DFT results

Compound, Symmetry, Case, Theory, Remark, Atomic p spin population ρp (PAW sphere) [electrons]
InGaZnO4, P2/m, "Fe on Ga's site, Ga and Zn ordered in rows, charge 0, spin 5/2, about Cs symmetry, nucleus: O with 1 Fe at 1.89 Å, 2 Zn at 1.97 Å and 1 Ga at 2.17 Å, 1.89 Å from the atom with the most spin", HSE06, -, 0.139
monoclinic hafnium oxide, #14, "S_O, charge +1, spin 1/2, on the O site with 3 Hf at a mean 2.08 Å, about C1 symmetry, nucleus: O with 3 Hf at 2.06 to 2.15 Å, 3.0 Å from the atom with the most spin", HSE06, this charge is never the stable one, 0.020
α-quartz silica, #154, "Siᵢ, charge +3, spin 1/2, about C1 symmetry, nucleus: O with 3 Si at 1.71 to 1.77 Å, 1.77 Å from the atom with the most spin", HSE06, this charge is never the stable one, 0.045
m-zirconia, -, "Si_Zr, charge -1, spin 1/2, about C1 symmetry, nucleus: O with 3 Zr at 2.08 to 2.18 Å, 2.69 Å from the atom with the most spin", HSE06, -, 0.015
theta-alumina, -, "V_O-V_Al, charge +2, spin 3/2, on the Al site with 4 O at a mean 1.77 Å and the O site with 3 Al at a mean 1.83 Å, about Cs symmetry, nucleus: O with 3 Al at 1.79 to 1.94 Å, 4.77 Å from the atom with the most spin, mean of 2 alike", HSE06, the ground state is unsure, 0.386
β-silicon nitride, #176, "V_N-O_N, charge +1, spin 1/2, on the N site with 3 Si at a mean 1.73 Å and the N site with 3 Si at a mean 1.74 Å, about Cs symmetry, nucleus: N with 3 Si at 1.72 to 1.74 Å, 3.52 Å from the atom with the most spin, mean of 2 alike", HSE06, this charge is never the stable one, 0.024